| Crystal | Case | Method | Remark | Result |
|---|---|---|---|---|
| a-HfO<sub>2</sub> (6.7 OH/nm²) | GaCl3 adsorbed on a full inhibitor layer of aniline (bound by aniline + OH* → C6H6N* + H2O; 4.2 per nm²), surface cell area 1.19 nm² | transition-state theory on optB88-vdW//r²SCAN+rVV10 | not checked against measurements; one patch of a glass that a learned potential made; with estimated vibrations | Arrhenius E<sub>a</sub> for molecular desorption at 250 °C 1.02 eV; log10(k<sub>des</sub>/s⁻¹) for molecular desorption at 150 °C 6.0; log10(k<sub>des</sub>/s⁻¹) for molecular desorption at 250 °C 8.3; log10(k<sub>des</sub>/s⁻¹) for molecular desorption at 350 °C 9.9 |
| clean TiN(100) | reaction 2 C2H5S* → C4H10S* + S* at a full inhibitor layer of ethanethiol (bound by EtSH → C2H5S* + ½ H2; 5.0 per nm²), surface cell area 1.78 nm² | transition-state theory on rev-vdW-DF2//r²SCAN+rVV10 | r2SCAN+rVV10 missed its lab check on layers' densities and losses; other bonds change too; the products may lie far above their lowest places; with estimated vibrations | log10 of the reverse rate constant in s⁻¹ at 250 °C 1.1 |
| α-cristobalite SiO2(101) with 4.9 single silanols per nm² | reaction O-H* + HfCp(NMe2)3 → O-Hf(C5H5)(NMe2)2* + HNMe2 (HfCp(NMe2)3 = (cyclopentadienyl)tris(dimethylamido)hafnium), 1.63 nm² cell, gas at 10 Pa | transition-state theory on rev-vdW-DF2//r²SCAN+rVV10 | this method missed its lab check on sticking probabilities; a lower path may exist | Arrhenius activation energy referenced to the adsorbed state at 250 °C 0.03 eV; log10 of the rate constant from the adsorbed state in s⁻¹ at 250 °C 12.5; log10 of the reverse rate constant in s⁻¹ at 250 °C 6.4; log10 of the fraction of impinging molecules that react at 250 °C 0.0 |